PET-OMAD-S (machine-learned potential) run on Si6CSn4Ge [P1], at 4 GPa finished: V/N = 21.1 Å3/atom
r2SCAN+SOC run on monoclinic InSe [C2/m] (remark: doubtful: it includes the strain energy of another functional's geometry) finished: formation energy per atom = -0.64 eV/atom [observed: InSe (phase not stated): formation enthalpy = -0.6115 eV/atom (powder, 298.15 K, uncertainty 13 kJ/mol, auxiliary data not documented, oxygen combustion calorimetry)]